amorphous InGaZnO4, Zn atom (bonded to 4 O; 3.64 Å from the defect) at an O vacancy holding one H (charge -1; as H on metal; the missing O was bonded to 2 Ga and 1 Zn; nearest metals Zn at 1.6 Å, Ga at 1.8 Å, Ga at 1.9 Å, Zn at 3.2 Å and In at 3.3 Å) by HSE06 on r²SCAN geometries (remark: such values missed their lab check; a learned potential made the glass; it may ionize in a larger cell; metals trap two of the electrons, and in HSE06 such forms are almost never as stable as charge +1; the sign means little, as η is near 1) → quadrupole coupling C_Q of ⁶⁷Zn 17.4 MHz